Calculated properties

At the ωB97X-D3(BJ) level, the gas-phase ligand exchange WH2Cp2 + SiH2I2 → WHCp2I + SiH3I shows a distance between the W and H atoms of the reacting bond in the first reactant of 1.70 angstrom, a Mayer's bond order for the reacting tungsten-hydrogen bond in the first-listed reactant of 0.90, a Hirshfeld charge of W in the first reactant of 0.17 e, a second reactant's reacting Si–I bond length of 2.41 angstrom, a second-reactant Mayer bond order for the Si–I bond that undergoes reaction of 1.18 and a q_Hirshfeld(Si) in reactant 2 of 0.24 e.

According to ωB97X-D3(BJ), the gas-phase protolysis WH2Cp2 + PH3 → WH(PH2)Cp2 + H2 has a distance between the W and H atoms of the reacting bond in the first reactant of 1.70 angstrom, a Mayer's bond order for the reacting tungsten-hydrogen bond in the first-listed reactant of 0.90, a Hirshfeld charge of W in the first reactant of 0.17 e, a second reactant's reacting H–P bond length of 1.42 angstrom and a second-reactant Mayer bond order for the H–P bond that undergoes reaction of 0.98.